Computed values

amorphous phase of InGaZnO4, reaction Ga-O + HF → Ga-F + H-O of one molecule with one Ga-O bond, at one 1.9 Å bond picked as typical, with the attacked Ga bonded to 5 O, and the leaving O to 1 Ga and 3 In at angles of 95°, 97° and 134° to the bond, before the molecule comes
functional: r2SCAN+rVV10
remark: a learned potential made the glass
q_Bader(attacked Ga): 1.94 e
Bader charge on the leaving O atom: -1.31 e

Ru(0001) surface step from RuO(acac)* to Ru(acac)* + O*, acac: acetylacetonate
functional: harmonic transition-state theory on rev-vdW-DF2
remark: this method missed its lab check on barriers
log10 of the forward rate coefficient in s⁻¹ at 200 °C: 8.2
log10 of the forward rate coefficient in s⁻¹ at 300 °C: 9.3
log10 of the forward rate coefficient in s⁻¹ at 400 °C: 10.1
log10 of the reverse rate constant in s⁻¹ at 300 °C, per site at unit coverages: 6.1